DFT results

Crystal, Case, Method, Remark, Result
the reaction CH3NCH2* → CH3NCH* + H* on Co/Si-terminated CoSi(100), -, r2SCAN+rVV10//rev-vdW-DF2, not checked against measurements; the slab's lower magnetic state isn't used, reaction energy at infinite separation of the adsorbed species 0.37 eV
"a 5-atom Ag cluster on a free monolayer of MoS2, with one top S in 16 missing", "lowest form found, unreacted with the surface", DFT-PBEsol, the same calculation in r2SCAN+rVV10 missed its lab check, E_form per atom (vs. bulk metal) 1.01 eV; cluster binding energy per atom with respect to atoms in vacuum (> 0 if bound) 2.08 eV